Task: estimate the hybrid DFT (HSE06) result for rhombohedral Rb2BaCr2O8 [#166].
Answer: calculated min. direct gap 4.65 eV and calculated E_g (with SOC) 4.47 eV

Q: What does GW (G₀W₀@r2SCAN) give for hexagonal scandium(III) selenite [#176]?
A: The calculated min. direct gap is 7.17 eV, the quasiparticle weight at the valence band maximum is 0.78, the renormalisation factor Z at the conduction-band minimum is 0.79, the calculated E_g (with SOC) is 7.06 eV and the calculated E_g^dir (with SOC) is 7.16 eV.